r2SCAN+rVV10 predicts that the reaction PCl3(g) → PCl2* + Cl* (dissociative adsorption; PCl2 goes to the Si adatom and Cl to the Si rest atom) at an adatom and the nearest rest atom (bare Si and bare Si) on clean Si(111)-(2×2) adatom reconstruction (surface cell area 1.54 nm²) has a transition-state interatomic distance of the P–Si bond made in the reaction of 2.37 Å, a transition-state interatomic distance of the Cl–Si bond made in the reaction of 2.89 Å, a d(P–Cl) at the TS (bond cleaved) of 2.11 Å and a lower bound on the imaginary frequency of the transition state of 119 cm-1.